Simulation summary

## ordered Sr0.5Ca0.5Br (#166)
vdW-DF2 results
N(E) within ~0.2 eV of E_F: 0.617 states/eV per atom
mean Fermi velocity ⟨v_F⟩: 3.382 10⁵ m/s